Simulation summary

[r²SCAN] cubic Al₂Sc (Fd3̄m, cubic), freestanding 0.46-nm-diameter nanowire oriented along the [110] direction, 5-atom Al₃Sc₂ repeat unit: fraction of bulk bonds broken in the ideal cut (bond cutoff 3.76 Å) = 62 %, undercoordinated atom fraction (as cut, before relaxation) = 100 %
[r²SCAN] ZrSi2 (Cmcm), free-standing 0.93 nm diameter [100] nanowire, 15 atoms per repeat, as Zr5Si10: fraction of bulk bonds broken in the ideal cut (bond cutoff 3.27 Å) = 26 %, undercoordinated atom fraction (as cut, before relaxation) = 73 %
[r²SCAN] orthorhombic titanium disilicide (TiSi₂) (Cmcm, orthorhombic), freestanding 0.45-nm-diameter nanowire oriented along the [001] direction, 4-atom TiSi₃ repeat unit: fraction of bulk bonds broken in the ideal cut (bond cutoff 3.1 Å) = 53 %, undercoordinated atom fraction (as cut, before relaxation) = 100 %